rVV10 predicts that a C atom occupying a N lattice site (C_{N}) (site 1 of 3) in N₅S₅Cl (C2/c) (1 out of 20) has a M_tot per cell of 1 μ_B and a max. atomic spin moment m_s of 0.164 μ_B.
r2SCAN gives a neutral Ge-site vacancy (V_{Ge}) in Na₂MnGeO₄ (Pc) (32-atom supercell) a M_tot per cell of 16 μ_B and a max. atomic spin moment m_s of 3.172 μ_B.
HSE06 predicts that a Co atom occupying a Si lattice site (Co_{Si}) in η-Fe₅Si₃ (1 out of 12) has a M_tot per cell of 49.68 μ_B.
r2SCAN predicts that a Fe atom occupying a Co lattice site (Fe_{Co}) in Rb₂CoSe₂ (Ibam) (1 out of 6) (remark: not the ground state) has a M_tot per cell of 19 μ_B and a max. atomic spin moment m_s of 3.492 μ_B.
AM05 predicts that Ba substituting for Y in YScO3 (Imma) (12.5% Ba) has a M_tot per cell of 0.926 μ_B and a max. atomic spin moment m_s of 0.377 μ_B.
r2SCAN gives a Zr atom occupying a Nb lattice site (Zr_{Nb}) in B-niobium pentoxide (1 out of 8) a M_tot per cell of 1 μ_B and a max. atomic spin moment m_s of 0.636 μ_B.
r²SCAN+rVV10 predicts that a P atom occupying a N lattice site (P_{N}) in Ba₃NiN₂O (P4/mmm) (1 out of 8) has a M_tot per cell of 8 μ_B and a max. atomic spin moment m_s of 1.094 μ_B.
BLYP+D3 gives As substituting for Te in RbAuTe (P63/mmc) (1 in 8) (remark: doubtful) a M_tot per cell of 0.252 μ_B and a max. atomic spin moment m_s of 0.045 μ_B.
rVV10 gives a neutral I-site vacancy (V_{I}) in ordered MnClBr₀.₅I₀.₅ (Cm) (24-atom supercell) (remark: doubtful) a M_tot per cell of 0.264 μ_B and a max. atomic spin moment m_s of 4.452 μ_B.
r2SCAN gives a Sb atom occupying a Ge lattice site (Sb_{Ge}) in MgLa₂GeO₆ (R3̄) (1 out of 7) a M_tot per cell of 1 μ_B and a max. atomic spin moment m_s of 0.217 μ_B.
r²SCAN+D3(BJ) predicts that a Cd atom occupying a La lattice site (Cd_{La}) (site 1 of 2) in cubic lanthanum oxide (1 out of 16) has a M_tot per cell of 1 μ_B and a max. atomic spin moment m_s of 0.139 μ_B.
PBEsol+SOC gives Gd substituting for Ti in tetragonal SrTiO3 (I4/mcm) (1 in 8) a M_tot per cell of 5.967 μ_B, a max. atomic spin moment m_s of 6.502 μ_B and a largest absolute orbital contribution to an atom's magnetic moment of 0.089 μ_B.